Calculated properties

[G0W0@ωB97X-D3(BJ)//ωB97X-D3(BJ)] gaseous GeH3(iPr), name: isopropylgermane (remark: not checked against measurements): binding energy of occupied level 11 counted down from the HOMO, degenerate levels counted once = 22.5 eV, binding energy of occupied level 12 counted down from the HOMO, degenerate levels counted once = 24.9 eV
[G0W0@ωB97X-D3(BJ)//ωB97X-D3(BJ)] gaseous CF3CH=CHF, name: (E)-1,3,3,3-tetrafluoropropene (remark: not checked against measurements): binding energy of occupied level 11 counted down from the HOMO, degenerate levels counted once = 20.4 eV, binding energy of occupied level 12 counted down from the HOMO, degenerate levels counted once = 21.7 eV, binding energy of occupied level 13 counted down from the HOMO, degenerate levels counted once = 23.8 eV, binding energy of occupied level 14 counted down from the HOMO, degenerate levels counted once = 26.6 eV, binding energy of occupied level 15 counted down from the HOMO, degenerate levels counted once = 38.3 eV, binding energy of occupied level 16 counted down from the HOMO, degenerate levels counted once = 39.1 eV